Computed values

Crystal & System & Method & Remark & Energy relative to 0.5 rock-salt MgO + 0.5 rock-salt CaO [meV per formula unit] \\
\hline
superlattice of alternating (110) layers of rock-salt MgO and CaO & alternating 1 and 1 cation planes, zero stress & GGA-PBEsol & not checked against measurements & 298.4 \\